Computed values

solid C8H12O8Si (SMILES CC(=O)O[Si](OC(C)=O)(OC(C)=O)OC(C)=O), molecular solid crystallizing in P-421c, primitive cell containing 2 formula units by rev-vdW-DF2 → mean r(Si–O) 1.656 Å, shortest O···H contact between neighbouring molecules 2.30 Å, intermolecular d<sub>min</sub>(C···C) 3.56 Å, shortest O···C contact between neighbouring molecules 3.35 Å
Al(CH<sub>3</sub>) adlayer on the Al-terminated θ-CuAl<sub>2</sub>(001) surface, supercell area of 1.46 nm² by rev-vdW-DF2 (remark: at best metastable in rev-vdW-DF2) → Φ at 10.9 adsorbates per nm² 4.47 eV, Bader net charge per adsorbed species (mean) at 10.9/nm² 0.10 e
splitting of the BO adsorbate into boron and oxygen adatoms on the silicon-terminated (011) face of PtSi (unit-cell edges b < a < c) by harmonic transition-state theory on r²SCAN+rVV10//rev-vdW-DF2 (remark: the same calculation in rev-vdW-DF2 missed its lab check on barriers; the surface itself rearranges) → common logarithm of the rate constant of the back reaction in s⁻¹ per site, at 300 °C and unit coverages 2.6
W(C<sub>2</sub>H<sub>5</sub>)F<sub>4</sub>(ads) → W(C<sub>2</sub>H<sub>5</sub>)F<sub>3</sub>(ads) + F(ads) on the W(110) surface by rev-vdW-DF2 (remark: this method puts whole depositions too far uphill) → reaction energy for separately adsorbed reactants and products -0.48 eV
HfO<sub>4</sub>Zr in P2<sub>1</sub>, substitutional As on the Hf site, ordered phase of the alloy by DD-RSH-CAM → As–O nearest-neighbour bond length for charge +1 1.77 Å, off-center displacement of As (charge state +1) 0.28 Å, As–O nearest-neighbour bond length for charge -1 1.80 Å, off-center displacement of As (charge state -1) 0.43 Å
La-substituted polar orthorhombic Hf<sub>0.5</sub>Zr<sub>0.5</sub>O<sub>2</sub> with La on 6.25% of cation sites and 1.56% of the O sites vacant to compensate it, on a (001) polar-phase template at -2% epitaxial strain, in its own energetically favored orientation, one Hf<sub>15</sub>Zr<sub>15</sub>La<sub>2</sub>O<sub>63</sub> quasirandom configuration by r²SCAN+rVV10 → effective coordination number of La 6.5, mean bond distance of La to its bonded neighbours 2.393 Å, effective coordination number of Hf 6.7, mean bond distance of Hf to its bonded neighbours 2.130 Å, effective coordination number of Zr 6.5, mean bond distance of Zr to its bonded neighbours 2.139 Å
GaInO<sub>4</sub>Zn in P2/m, antisite Ga on the Zn sublattice next to antisite Zn on the Ga sublattice, row-ordered Ga/Zn, charge state 0 by r2SCAN → O Bader charge (one atom, 2.8 Å from the defect center) -1.31 e, Ga Bader charge averaged over 2 atoms located 2.8 Å from the center of the defect 1.92 e, Zn Bader charge averaged over 2 atoms located 2.8 Å from the center of the defect 1.33 e, O Bader charge averaged over 2 atoms located 3.4 Å from the center of the defect -1.29 e, O Bader charge (one atom, 3.5 Å from the defect center) -1.30 e, Ga Bader charge (one atom, 3.7 Å from the defect center) 1.94 e
CH<sub>3</sub>CH<sub>2</sub>CH<sub>2</sub>CH(ads) → CH<sub>3</sub>CH<sub>2</sub>CH<sub>2</sub>C(ads) + H(ads) on the Ni(111) surface by rev-vdW-DF2 (remark: this method missed its lab check) → reaction barrier measured from the adsorbed reactant 0.16 eV
Rh growth on Rh(111) by thermal ALD, half-cycle A: Rh(CH<sub>2</sub>CHCH<sub>2</sub>)<sub>3</sub>, half-cycle B: HCHO, doses: 10 Pa for 2 s then 100 Pa for 10 s, with 5 s purges by a mean-field microkinetic model on optB88-vdW//rev-vdW-DF2 (worse than guessing on published processes) (remark: this model missed its lab check; the model has no sink for the precursor's carbon, so any that stays limits growth; no growth of Rh, with solid C favoured; that may be false, as this functional puts deposition too far uphill) → net growth per cycle of rhodium at a deposition temperature of 100 °C 0.00 atoms/nm², net growth per cycle of rhodium at a deposition temperature of 200 °C 0.089 atoms/nm²
the gas-phase dissociation SiH2(OH2)⁺ → SiH2⁺ + H2O by ωB97M-V//ωB97X-D3(BJ) (remark: not checked against measurements) → ΔE<sub>diss</sub>(0 K) 2.24 eV
ferroelectric orthorhombic HfO<sub>2</sub>, substitutional Y on the Hf site, total magnetization (μB): 2 for q = +1, 1 for q = 0 by r2SCAN (remark: the same atoms are lower as another defect; one charge would lose its carrier to a band; such energies were too low in their lab check) → vertical transition energy for radiative electron capture, initial charge state +1 4.27 eV, vertical photoionisation energy for hole release from charge state +1 0.67 eV
amorphous multicomponent oxide with In, Ga and Zn cations in a mole ratio of 4:2:3, In atom (bonded to 6 O; 3.47 Å from the defect) at interstitial H (charge -1; as a hydroxyl; nearest metals In at 2.6 Å, In at 2.8 Å, Zn at 2.8 Å, In at 2.9 Å and Zn at 3.0 Å) by r2SCAN (remark: not checked against measurements; a learned potential made the glass; it may ionize in a larger cell; metals trap two of the electrons, and in HSE06 such forms are almost never as stable as charge +1; without the cell's charged background, about 0.2 eV higher per unit of positive charge; with the core hole its sign may differ) → ΔE<sub>B</sub>(In 1s, initial state) with respect to the pristine-film In average -0.06 eV, initial-state In 1s core-level shift (CLS) from the same atom's binding energy in the pristine structure 0.09 eV
slab of AlN(0001) with NH<sub>3</sub> on one quarter of the topmost Al atoms and NH<sub>2</sub> on all the others, etch step *Al + *NH2 + HI(g) → *Al-I + NH3(g) (HI turning NH2 into NH3), cell area 1.00 nm² by r²SCAN+rVV10 (remark: not checked against measurements; the polar slab has an unscreened field) → rxn energy (sep. reactants → sep. products, best site found) -0.31 eV, energy change on forming the adsorbed products from the separated reactants -0.28 eV
zincite (OZn), substitutional C on the O site, charge 0, spin 1, about C1 symmetry, nucleus: O with 4 Zn at 1.97 to 1.98 Å, 3.19 Å from the atom with the most spin by DD-PBE0 on HSE06 geometries → ¹⁷O A<sub>iso</sub> -8.93 MHz, anisotropic ¹⁷O hyperfine coupling constant b (A∥ = a + 2b) -3.74 MHz, quadrupolar coupling constant χ of oxygen-17 -0.45 MHz, Voronoi spin population of the atom 0.043 electrons
Mg-substituted InP (F-43m, 3.7% Mg occupancy on the In site, 7.3×10²⁰ cm⁻³), periodic dopant array, charge state q = 0, cell fixed to the undoped r2SCAN+rVV10 lattice, no SOC by HSE06 on r²SCAN geometries (remark: not checked against measurements) → hole Fermi energy (E<sub>v</sub> − E<sub>F</sub>) with the acceptors replaced by host atoms and their holes compensated by jellium 0.211 eV
amorphous Ga-Zn oxide (Ga:Zn = 5:1), O atom (bonded to 3 Ga at 1.84 to 2.15 Å), defect-free, quenched sample 1 by r2SCAN (remark: such values missed their lab check; a learned potential made the glass) → ¹⁷O quadrupole coupling C_Q (eQV_zz/h) 5.89 MHz, electric field gradient asymmetry parameter 0.76
aqueous [ReO<sub>3</sub>Cl(OH)(H<sub>2</sub>O)]⁻ ion, singlet state, distorted octahedral geometry by ωB97M-V/SMD//B3LYP-D4 with no outer waters → WBI(Re–Cl) 0.35, Wiberg bond order, Re–oxo (minimum) 1.46, Re–O(oxo) Wiberg bond order (max.) 1.55, Wiberg bond index (WBI) between Re and the hydroxo ligand 0.62, Re–O(water) Wiberg bond order 0.16
CH<sub>2</sub>ICHO(ads) → CH<sub>2</sub>ICO(ads) + H(ads) on the Ru(0001) surface by rev-vdW-DF2 (remark: this method missed its lab check; a reactant or product has no intact minimum; further bonds break past the saddle) → reaction barrier measured from the adsorbed reactant 0.13 eV, saddle-point energy with respect to the gaseous reactant -2.01 eV
bixbyite In<sub>2</sub>O<sub>3</sub> in Ia-3, Au in an interstitial position by DD-RSH-CAM (remark: a lower state may be missing; a further charge may be stable; this method missed its lab check) → lowest value of q among the stable charge states 0.00 e
wurtzite-structure GaN with 41.7% of its cation sites occupied by Er, zero stress, single Ga<sub>28</sub>Er<sub>20</sub>N<sub>48</sub> SQS, homogeneous polarization switching via the nonpolar h-BN-like phase by LDA (remark: not checked against measurements) → energy barrier to polarisation reversal, ΔE<sub>b</sub> 170.6 meV per formula unit, relative energy of the reversed state (initial state = 0, dopants not redistributed) -7.6 meV per formula unit, spontaneous polarization P<sub>s</sub> (half the switched charge along c) 104.5 μC/cm2
gas-phase dissociative electron attachment e⁻ + Mo(EtCp)(CO) → Mo(EtCp)⁻ + CO by r²SCAN-D4//ωB97X-D3(BJ) (remark: not checked against measurements) → 0 K thermochemical threshold energy 1.42 eV
tetragonal P42/nmc Hf<sub>0.5</sub>Zr<sub>0.5</sub>O<sub>2</sub> with Mg substituting 3.12% of the cation sites and charge-compensating vacancies on 1.56% of the O sites, on a (111) polar-phase template at -2% epitaxial strain, in its own energetically favored orientation, one Zr<sub>16</sub>Hf<sub>15</sub>MgO<sub>63</sub> quasirandom configuration by HSE06 on r²SCAN+rVV10 geometries (remark: not checked against measurements; the tetragonal cell is distorted, and is tetragonal only on average) → computed E<sub>gap</sub> (counting any defect levels) 5.66 eV
amorphous multicomponent oxide with In, Ga and Zn cations in a mole ratio of 10:1:1, In atom (neighbours O at 2.10, 2.16, 2.17 and 2.36 Å; H at 1.85 Å; nearest metal Zn at 2.96 Å; 1.85 Å from the defect) at an O vacancy holding one H (charge -1; as H on metal; the missing O was bonded to 3 In and 1 Zn; nearest metals In at 1.7 Å, In at 2.0 Å, In at 2.3 Å, In at 3.5 Å and In at 3.9 Å) by LAK ΔSCF on r²SCAN geometries (remark: not checked against measurements; a learned potential made the glass; it may ionize in a larger cell; metals trap two of the electrons, and in HSE06 such forms are almost never as stable as charge +1; without the cell's charged background, about 0.2 eV higher per unit of positive charge) → In 3d core-level binding energy shift relative to the In average in the defect-free film 0.19 eV
[SrCl(OH)(H<sub>2</sub>O)<sub>5</sub>] in water, distorted pentagonal bipyramidal, singlet by B3LYP-D4/C-PCM with no outer waters → maximum harmonic vibrational wavenumber 3847 cm⁻¹